Simulation summary

crystal & case & functional & remark & ⟨d⟩ of the stretching bonds [angstrom] & Cartesian interatomic force constant along the bond [eV/Å²] & participation of the named motion in the band [%] \\
\hline
amorphous SiO2 slab bearing 4.1 OH per square nanometer of surface & band of the Si-O stretch of O bonded to C and Si (mixed with the symmetric Si-O stretch of O bonded to two Si; O-C stretch of CH3 bonded to O; 2 modes per cell) at the reacting site after the step O-H* + Si(nPr)(OMe)3 → O-Si(OMe)3* + C3H8, 1.5 nm² cell & r2SCAN+rVV10 & one small patch, and a learned potential made the glass; the product may have lower forms & 1.628 & 25.5 & 40 \\